Crystal	Symmetry	Case	Functional	Result
RuCo3Ni2	Pmmm	(110) surface, 8.1 Å film	PET-OMat-S (machine-learned potential)	specific surface energy 2.1 J m⁻²
Na2TaNbS6	R3	-	DFT-PBE	E_form -0.9 eV per atom